Calculated properties

cubic CsCdCl3 in Pm-3m | mBJ | electron effective mass: 0.36 electron masses
antifluorite lithium oxide, +2% (001) biaxial strain | mBJ | electron effective mass: 0.78 electron masses